First-principles data

With hybrid DFT (HSE06), we obtain for ThZrTiO6 (Cm) (+0.8% uniaxial strain along [100]) a distance from Th to its farthest first-shell neighbor of 2.363 Å and a mean lateral strain ε_lat of -0.283 %.